Calculations on the band of the Si-O stretch of OH bonded to Si and Zr (one mode per cell) at the reacting site after the step O-SiMe3* + ZrCl4 → O-ZrCl3* + SiMe3Cl (earlier: SiMe3(NMe2) binds at O-H and loses NMe2 as HNMe2) on Q³ α-cristobalite SiO2(101) surface (4.9 SiOH nm⁻²) (1.6 nm² surface cell) with PBEsol (remark: the product may have lower forms) yield a mean length of the stretching bonds of 1.681 Å.